r2SCAN+rVV10 predicts that Ba3 Ga4 O9 (P$\bar{1}$) has a net moment of 0.00 μB/atom. HSE predicts that Ga4 Mg3 O9 (P$\bar{1}$) has a net moment of 0.00 μB/atom. r2SCAN+rVV10 predicts that Co1 N4 Ti6 (Cmcm) (remark: the magnetic order is undecided) has a net moment of 0.05 μB/atom. r2SCAN+rVV10 predicts that Ti4NiBi2 (I4/mcm) has a net moment of 0.00 μB/atom. r2SCAN+U gives Mg2V4O9 (Cc) a net moment of 0.40 μB/atom. r2SCAN+rVV10 gives As2 Cd1 Sn2 (R$\bar{3}$m) a net moment of 0.00 μB/atom. r²SCAN predicts that Mg2 O4 Si1 (P$\bar{3}$m1) has a net moment of 0.00 μB/atom. HSE gives Al1 O7 Sb1 Sr3 (I4mm) a net moment of 0.00 μB/atom. r²SCAN gives Au4 Ca1 Cd2 (I4/mmm) a net moment of 0.00 μB/atom. rev-vdW-DF2 predicts that B2 F4 (P2$_{1}$/c) has a net moment of 0.00 μB/atom. r²SCAN gives Ag1 Ba6 Pt1 (C2) (remark: the magnetic order is undecided) a net moment of 0.08 μB/atom. r2SCAN+U gives Ba1 Co1 Cs1 F6 (F$\bar{4}$3m) a net moment of 0.00 μB/atom.